DFT results

When the (0001) face of rhombohedral La$_{4}$Ir$_{2}$Cl (R$\bar{3}$m) is calculated with RPBE (remark: on (0001), next to Ir and La), the barrier to splitting gaseous N2 in RPBE is 1.04 eV, the barrier to splitting adsorbed N2 in RPBE is 1.21 eV, the transition-state energy for splitting N2 in RPBE is 1.042 eV and the energy of N2's fragments side by side in RPBE is -1.37 eV.

We ran RPBE on the (211) face of tetragonal Ti$_{3}$Si$_{2}$ (P4/mbm) (remark: on (211), with the saddle 1.39 eV below the gas) and found that its barrier to splitting gaseous N2 in RPBE is 0.00 eV.

We ran RPBE on the (10-17) surface of Hf2Zr2N3 (R-3m) (remark: on (10−17), with the saddle 1.92 eV below the gas) and found that its barrier to splitting gaseous N2 in RPBE is 0.00 eV.

We ran RPBE on the (301) face of tetragonal CoNi$_{8}$ (I4/mmm) (remark: on (301), next to Co and Ni) and found that its barrier to splitting gaseous N2 in RPBE is 2.07 eV, its barrier to splitting adsorbed N2 in RPBE is 2.23 eV, its transition-state energy for splitting N2 in RPBE is 2.065 eV and its energy of N2's fragments side by side in RPBE is 0.31 eV.